Computed values

Crystal  Space group  Method  Theoretical band gap E$_{g}$ [eV]
Ba2AlBiO6  Fm-3m  HSE06 hybrid DFT  1.4